{"formula": "CO substituting for Te in freestanding monolayer 2H-MoTe2", "xc": "rev-vdW-DF2", "remark": "a lower bound, as the guest's own compounds aren't counted; not checked against measurements", "formation energy when neutral (Mo-rich, with C from graphite and O from O2 gas) [eV]": -0.25, "formation energy when neutral (Te-rich, with C from graphite and O from O2 gas) [eV]": 0.01}
{"formula": "gas-phase bond fission of WOF yielding WO + F", "xc": "r2SCAN-D4//ωB97X-D3(BJ)", "remark": "not checked against measurements; a ground state's spin is unsure", "bond dissociation energy at 0 K [eV]": 6.32}
{"formula": "non-crystalline In–Ga–Zn oxide with [In]:[Ga]:[Zn] = 1:3:2", "case": "O atom (bonded to 1 Ga and 2 Zn; to 1 Ga and 3 Zn without the defect; 1.80 Å from the defect) at an O vacancy holding one H (charge +1; as H on metal; the missing O was bonded to 1 In, 1 Ga and 2 Zn; nearest metals Ga at 1.8 Å, Zn at 1.9 Å, In at 2.4 Å, Zn at 2.6 Å and Ga at 3.6 Å)", "xc": "LAK on r2SCAN geometries", "remark": "such values missed their lab check; a learned potential made the glass", "quadrupole coupling C_Q of ¹⁷O [MHz]": 4.26}
{"formula": "non-crystalline In–Ga–Zn oxide with [In]:[Ga]:[Zn] = 2:2:1", "case": "O atom (bonded to 1 Ga and 2 Zn; 1.62 Å from the defect) at interstitial H (charge -1; as a hydroxyl; nearest metals Ga at 2.4 Å, Zn at 2.6 Å, Zn at 2.6 Å, In at 2.8 Å and Ga at 2.9 Å)", "xc": "DFT (r2SCAN)", "remark": "not checked against measurements; a learned potential made the glass; it may ionize in a larger cell; metals trap two of the electrons, and in HSE06 such forms are almost never as stable as charge +1; without the cell's charged background, about 0.2 eV higher per unit of positive charge; with the core hole its sign may differ", "initial-state O 1s binding-energy shift (relative to its element's mean in the defect-free film) [eV]": -0.24, "initial-state O 1s binding-energy shift (relative to the same atom without the defect) [eV]": 0.31}